1. HfCuSn in F-43m: PBEsol formation energy per atom -0.23 eV per atom
2. Au$_2$Cu in I4/mmm: r2SCAN bulk resistivity at room temperature 3.6 uOhm cm
3. Ba$_2$Ag$_2$AsSb in P-6m2: PBEsol (remark: without LO-TO splitting) highest-frequency Γ mode without LO–TO splitting 171 1/cm
4. Ta$_2$V$_2$GeSi in P4mm: SevenNet-0 (machine-learned potential) (remark: doubtful: the cell is unstable against strain in DFT) arithmetic mean of the Voigt and Reuss shear moduli 28.40 GPa, E$_{VRH}$ 80.87 GPa, elastic constant C$_{11}$ 172.7 GPa, elastic constant C$_{12}$ 170.0 GPa, elastic constant C$_{13}$ 166.1 GPa, elastic constant C$_{33}$ 305.6 GPa